| Formula | System | Functional | Remark | Energy relative to the bulk rutile (P42/mnm) phase without strain [meV per cation] | Energy of the equally strained crystal that it was cut from relative to the bulk rutile (P42/mnm) phase without strain [meV per cation] |
|---|---|---|---|---|---|
| a free-standing (112) film of 6 cation layers cut from anatase (I41/amd) TiO2 | at -2% biaxial strain, bare | one-shot HSE06 on r2SCAN+rVV10 orbitals and geometries | not checked against measurements; these methods wrongly put other TiO2 phases below rutile | 199.4 | -71.7 |